Simulation summary

[DFT-HSE06] ordered Ba0.25Ca0.75Si2 [#155]: volume = 22.4 Å³/atom